1. GaAs: GGA-PBE crystal density 5.059 g/cm^3, average nearest-neighbour interatomic distance 2.489 Å, cell parameter a 5.748 Å, avg. NN distance at the As site (4 neighbors) 2.489 Å; vs experiment: density 5.32 g/cm³ (semi-insulating), a = 5.65 Å (300 K)
2. Pt3LiPd [P2_1/m]: PET-OMat-S (machine-learned potential) formation enthalpy -0.3 eV atom⁻¹
3. Fe2Co3Ni3 [P-4m2]: GGA-PBE N(E) within ~0.2 eV of E_F 0.737 states/eV per atom, spin polarization around the Fermi energy -56.52 %, largest local spin magnetic moment μ_spin 2.704 μB
4. MgZn5O6 [C222], +3% axial strain in the [001] direction: r²SCAN+rVV10 average electron effective mass 0.22 m₀